Calculated properties

At the AM05 level, the La-Pt-Sn compound LaPtSn$_{2}$ (space group P2$_{1}$/m) shows a D(E) averaged from about 0.4 eV below to about 0.4 eV above E$_{F}$ of 0.387 states/eV per atom.
At the optB88-vdW level, In substituting for Zn in CaZn2GaAl (space group I-4m2) (1 in 10) shows a D(E) averaged from about 0.4 eV below to about 0.4 eV above E$_{F}$ of 0.326 states/eV per atom.
At the r2SCAN level, Hf substituting for Sc in ScMn2Ga4 (space group I4/mmm) (1 in 4) shows a D(E) averaged from about 0.4 eV below to about 0.4 eV above E$_{F}$ of 0.498 states/eV per atom, a spin polarization near the Fermi level of -11.01 %, a total magnetic moment per cell of 20.24 μB and a largest atomic spin magnetic moment of 2.974 μB.
At the r2SCAN+rVV10 level, V substituting for Au in A15 Ta3Au (space group Pm-3n) (1 in 8) shows a D(E) averaged from about 0.4 eV below to about 0.4 eV above E$_{F}$ of 0.963 states/eV per atom.
According to OFR2, the La-Ag-Ga compound La$_{4}$AgGa (space group P4/mcc) has a D(E) averaged from about 0.4 eV below to about 0.4 eV above E$_{F}$ of 1.321 states/eV per atom.
According to HSEsol, HfTi$_{3}$Ge$_{2}$Si$_{6}$ (space group C2) has a D(E) averaged from about 0.4 eV below to about 0.4 eV above E$_{F}$ of 0.276 states/eV per atom.
At the r2SCAN level, Ta3MnIr4 (space group Cmmm) shows a D(E) averaged from about 0.4 eV below to about 0.4 eV above E$_{F}$ of 0.560 states/eV per atom, a spin polarization near the Fermi level of -6.88 % and a largest atomic spin magnetic moment of 2.857 μB.
According to r2SCAN, Sb substituting for Se (next to 1 Cu, 2 Mn and 1 Rh) in CuMnRhSe4 (space group Imma) (1 in 16) (remark: not the ground state) has a D(E) averaged from about 0.4 eV below to about 0.4 eV above E$_{F}$ of 0.375 states/eV per atom, a spin polarization near the Fermi level of 38.00 %, a total magnetic moment per cell of 12.01 μB and a largest atomic spin magnetic moment of 3.599 μB.
At the LDA level, Ti$_{5}$Mo$_{5}$Ge$_{3}$Si$_{3}$ (space group Cm) shows a D(E) averaged from about 0.4 eV below to about 0.4 eV above E$_{F}$ of 0.585 states/eV per atom.
According to r2SCAN, a substitutional Zn impurity at the Ag site (next to 8 Ag and 4 Sn) in Ag-Sn compound Ag$_{5}$Sn$_{2}$ (space group P$\bar{1}$) (1/20 substitution) has a D(E) averaged from about 0.4 eV below to about 0.4 eV above E$_{F}$ of 0.289 states/eV per atom.
At the SOGGA level, the strontium gold antimonide Sr$_{2}$Au$_{2}$Sb (space group P4/mbm) shows a D(E) averaged from about 0.4 eV below to about 0.4 eV above E$_{F}$ of 0.421 states/eV per atom.
According to HSE06, a neutral Pd antisite on the Bi site (11-fold site) in Pd-Bi compound Pd$_{5}$Bi$_{2}$ (space group P$\bar{1}$) (simulation box of 28 atoms) has a D(E) averaged from about 0.4 eV below to about 0.4 eV above E$_{F}$ of 0.387 states/eV per atom.
At the optPBE-vdW level, a neutral Ga-site vacancy in Ca-Y-Ir-Ga compound CaYIr$_{2}$Ga (space group C2) (simulation box of 35 atoms) shows a D(E) averaged from about 0.4 eV below to about 0.4 eV above E$_{F}$ of 0.481 states/eV per atom.
According to LAK, a neutral Ga antisite on the As site in Ga$_{2}$NAs (space group R3m) (simulation box of 28 atoms) has a D(E) averaged from about 0.4 eV below to about 0.4 eV above E$_{F}$ of 0.151 states/eV per atom.
According to LDA, a neutral Al antisite on the Zn site (next to 3 Al and 9 Zn) in Zn-Al compound Zn$_{4}$Al$_{3}$ (space group P6$_{3}$/m) (simulation box of 28 atoms) has a D(E) averaged from about 0.4 eV below to about 0.4 eV above E$_{F}$ of 0.356 states/eV per atom.
At the r2SCAN level, the niobium vanadium molybdenum silicide Nb$_{5}$VMo$_{6}$Si$_{4}$ (space group C2) shows a D(E) averaged from about 0.4 eV below to about 0.4 eV above E$_{F}$ of 0.427 states/eV per atom and an E$_{mix}$ (ref. V$_{3}$Mo$_{3}$Si$_{2}$ and Nb$_{3}$Mo$_{3}$Si$_{2}$, both R32) of 11.15 meV atom⁻¹.
According to HSE06, a neutral Cd-on-Mn antisite (6-fold site) in Mn7CdO12 (space group Im-3) (40-atom cell) has a D(E) averaged from about 0.4 eV below to about 0.4 eV above E$_{F}$ of 0.049 states/eV per atom, a spin polarization near the Fermi level of 100 %, a total magnetic moment per cell of 49 μB and a largest atomic spin magnetic moment of 3.578 μB.
At the HSE03 level, the Nb-W-Mo compound Nb$_{2}$WMo (space group P4/mmm) shows a D(E) averaged from about 0.4 eV below to about 0.4 eV above E$_{F}$ of 0.617 states/eV per atom.
At the PBEsol level, a neutral Cr antisite on the As site in chromium arsenide Cr$_{3}$As (space group Pm$\bar{3}$n) (simulation box of 32 atoms) shows a D(E) averaged from about 0.4 eV below to about 0.4 eV above E$_{F}$ of 0.891 states/eV per atom.
According to r2SCAN+rVV10, Mn2VCo6Ge3 (space group Immm) has a D(E) averaged from about 0.4 eV below to about 0.4 eV above E$_{F}$ of 0.303 states/eV per atom, a spin polarization near the Fermi level of 92.03 % and a largest atomic spin magnetic moment of 3.448 μB.
At the r2SCAN level, Mn4AuC2As (space group P-6m2) shows a D(E) averaged from about 0.4 eV below to about 0.4 eV above E$_{F}$ of 0.430 states/eV per atom, a spin polarization near the Fermi level of -14.80 % and a largest atomic spin magnetic moment of 2.737 μB.
According to HSE06, a neutral Nb-site vacancy (site 2 of 3) in Nb-Mo compound Nb$_{3}$Mo$_{4}$ (space group R3m) (simulation box of 28 atoms) has a D(E) averaged from about 0.4 eV below to about 0.4 eV above E$_{F}$ of 0.570 states/eV per atom.
According to PBEsol+SOC, the Ru-Rh-Ni compound Ru$_{7}$Rh$_{2}$Ni (space group P3m1) has a D(E) averaged from about 0.4 eV below to about 0.4 eV above E$_{F}$ of 1.030 states/eV per atom.
At the PBEsol level, a neutral Ni-site vacancy in Pt-Ni compound Pt$_{4}$Ni$_{3}$ (space group R3) (simulation box of 28 atoms) shows a D(E) averaged from about 0.4 eV below to about 0.4 eV above E$_{F}$ of 1.479 states/eV per atom, a spin polarization near the Fermi level of -32.42 %, a total magnetic moment per cell of 12.01 μB and a largest atomic spin magnetic moment of 0.749 μB.